DFT results

Q: What does learned potential, on a structure that it relaxed and DFT didn't give for the (312) surface of NbSi2 (Ccce) (slab: large)?
A: The MLIP adsorption energy of F (MLIP-relaxed structure, no DFT relaxation) is -1.46 eV.

Q: What does learned potential, on a structure that it relaxed and DFT didn't give for Au₄Ti₄C₃(112̄0) surface (R3̄m, No. 166)?
A: The MLIP adsorption energy of F (MLIP-relaxed structure, no DFT relaxation) is -2.51 eV.